Computed values

lone Ir adatom on 3% biaxially compressed Cu(100)
functional: transition-state theory on r²SCAN+rVV10
remark: not checked against measurements; the prefactor is assumed, and may be tenfold off
exchange frequency per pathway with a surface atom at 25 °C: 0.015 s⁻¹
exchange frequency per pathway with a surface atom at 100 °C: 11 s⁻¹
exchange frequency per pathway with a surface atom at 250 °C: 21000 s⁻¹
exchange frequency per pathway with a surface atom at 400 °C: 1.4e+06 s⁻¹

single W adatom on Pd_1ML/W(110) (pseudomorphic)
functional: transition-state theory on PBEsol with r²SCAN+rVV10's prefactor
remark: not checked against measurements; the added element's arrangement is assumed; the prefactor is assumed, and may be tenfold off
exchange frequency per pathway with a surface atom at 25 °C: 1.2e+10 s⁻¹
exchange frequency per pathway with a surface atom at 100 °C: 4.2e+10 s⁻¹
exchange frequency per pathway with a surface atom at 250 °C: 1.7e+11 s⁻¹